{"formula": "Sn₃Ge₃Si₅C", "sg": "Cm", "xc": "MS-PBEl", "remark": "doubtful: it includes the strain energy of another functional's geometry", "mixing enthalpy with respect to Cm Sn₆Si₅C and Cm Ge₆Si₅C [meV per atom]": 1.329}